First-principles data

## M-phase (P21/c) Hf0.5Zr0.5O2 (-101) film with 8 layers of metal ions and vacuum on both sides, alternating Hf and Zr planes, 1 HF adsorbed per 35 Å² cell on each surface
LDA on r2SCAN+rVV10 geometries results
remark: not checked against measurements
E_surf (mean of both faces, relative to the crystal and free HF at 0 K): 0.49 J/m2
relative energy ΔE taking the bulk m-phase (P21/c) and isolated HF at 0 K as zero: 133.5 meV per cation
mean HF uptake energy per molecule, relative to the adsorbate-free film (negative if downhill): -2.383 eV

## a free-standing (111) film of 5 cation layers cut from cubic P-43m ZrO2, at -1.5% biaxial strain, bare, held to its symmetry
PBEsol on r2SCAN+rVV10 geometries results
remark: not checked against measurements; keeps its phase only while its symmetry is held
E_surf (mean of both faces, relative to the equally strained crystal): 1.01 J/m2
energy relative to the unstrained bulk monoclinic (P21/c) phase: 384.4 meV per cation
electron potential energy in vacuum outside the positive polar surface minus that outside the negative one: -0.07 eV

## unsupported 5-cation-layer HfO2 (010) slab cleaved from the centrosymmetric orthorhombic Pbcn phase, bare slab, Miller indices for a 4.9 × 5.7 × 5.2 Å cell
PBEsol on r2SCAN+rVV10 geometries results
remark: not checked against measurements
E_surf (mean of both faces): 1.42 J/m2
ΔE vs. bulk monoclinic (P21/c): 585.7 meV per cation
parent-crystal ΔE vs. bulk monoclinic (P21/c): 133.1 meV per cation
absolute vacuum-level difference between the two surfaces: 0.01 eV

## freestanding (001)-oriented brookite (Pbca) TiO2 film 7 cation layers thick, bare slab, Miller indices for a 9.2 × 5.4 × 5.1 Å cell
PBEsol on r2SCAN+rVV10 geometries results
remark: not checked against measurements
E_surf (mean of both faces): 1.03 J/m2
absolute vacuum-level difference between the two surfaces: 0.00 eV